First-principles data

Crystal & Space group & Case & Method & Remark & Result \\
\hline
BaFeCoP$_2$ & #119 & Co$_{Fe}^{×}$ center, 25-atom supercell & DFT (PBEsol) & - & DOS within ~0.4 eV of E$_F$ 0.611 states/eV per atom \\
Pt$_2$Ag & - & (11$\bar{2}$0)-oriented slab, parent-cubic {110} orientation, with a thickness of about 12 Å & optPBE-vdW & - & work function 5.13 eV \\
Nb$_3$Ru$_7$Ir$_2$ & #115 & - & MS-B86bl & - & DOS within ~0.4 eV of E$_F$ 0.954 states/eV per atom \\
ordered SrMg$_{0.5}$Zn$_{0.5}$Bi$_2$ & #119 & - & HISS & doubtful: the k-points may have missed a band edge, or a crossing of bands & theoretical direct gap E$_g$,dir 0.616 eV \\
TaNbNi & Fddd & (100) surface, 5.0 Å film & r²SCAN+SOC & - & DOS within ~0.2 eV of E$_F$ 1.179 states/eV per atom \\
Fe5B2 & Cmmm & (100) surface, 4.3 Å film & SevenNet-0 (machine-learned potential) & - & surface energy per unit area 2.71 J m⁻² \\
CsAuSe$_2$S(001) surface & #15 & t$_{film}$ = 14.1 Å & MS0 & doubtful: it includes the strain energy of another functional's geometry & surface energy per unit area 0.09 J m⁻² \\
CdSnGe$_2$O$_6$(001) surface & #15 & t$_{film}$ = 10.5 Å & DFT-LDA & - & ionization potential (IP) 5.97 eV \\
SrCoO$_2$Br & #63 & Te$_{Br}$ center, 1 out of 6 & r2SCAN meta-GGA & - & DOS within ~0.4 eV of E$_F$ 0.130 states/eV per atom; spin polarisation of the electronic states near the Fermi level -44.25 %; total spin moment per cell 11 μ_B; largest on-site spin moment 1.759 μ_B \\
CoPd$_3$(100) surface & #139 & t$_{film}$ = 3.8 Å & DFT (PBEsol) & - & magnetization M 0.82 μ_B/atom \\
chalcopyrite CdSnSb$_2$(110) surface & - & t$_{film}$ = 4.6 Å & DFT (PBEsol) & - & E$_{vac}$ − E$_{CBM}$ 4.26 eV \\
ordered Mg$_{0.5}$Cd$_{0.25}$Zn$_{0.25}$O & #156 & P$_{O}$ center (next to 1 Cd and 3 Zn), 1 out of 16 & r²SCAN+D3(BJ)-ATM & doubtful: it includes the strain energy of another functional's geometry & energy of substitution 4.22 eV \\
Ta2Mo3 & P4/mmm & (110) surface, 6.7 Å film & DFT (PBEsol) & - & DOS within ~0.2 eV of E$_F$ 1.065 states/eV per atom \\
AgGa7 & Fm-3m & Al substituting for Ga (next to 12 Ga), 1 in 28 & r2SCAN meta-GGA & - & DOS within ~0.4 eV of E$_F$ 0.364 states/eV per atom \\
TaVO$_5$ & #26 & Va$_{O}^{×}$ center (site 5 of 5), 28-atom supercell & HSE06 hybrid DFT & - & theoretical energy separation between the highest filled and lowest empty states 1.314 eV; total spin moment per cell 2 μ_B; largest on-site spin moment 0.788 μ_B \\
TaMoRh$_3$Co$_3$ & #187 & - & PBEsol+DMFT & - & largest lasting magnetic moment of any d shell in the paramagnetic regime 0.343 μ_B; maximum short-time (τ = 0) d-shell moment 1.788 μ_B \\